PBE+D3(BJ) gives ordered SnS₁.₅Te₀.₅ [P3m1, no. 156] a lattice parameter along the a axis of 3.746 Å and a cell parameter along the c axis of 12.11 Å.
PBEsol predicts that In₂NAs [P-4m2, no. 115] has a lattice parameter along the a axis of 3.901 Å and a cell parameter along the c axis of 5.560 Å.
PBE predicts that P substituting for S in CdIn2S4 [I41/amd] (1 in 16) has a lattice parameter along the a axis of 7.783 Å, a cell parameter along the c axis of 11.09 Å, a doped-site bond distance d_avg, averaged over the 4 nearest neighbours of 2.621 Å and a volume change per atom of 0.388 %.
PBEsol predicts that Ga substituting for Cd in CdZnSeTe [R3m] (1 in 7) has a lattice parameter along the a axis of 4.306 Å, a cell parameter along the c axis of 20.99 Å, a doped-site bond distance d_avg, averaged over the 4 nearest neighbours of 2.605 Å and a volume change per atom of -0.040 %.